First-principles data

WC run on tetragonal ScZrP (P4/nmm, tetragonal), in the ScTiP lattice finished: DOS within ~0.2 eV of EF = 0.765 states/eV per atom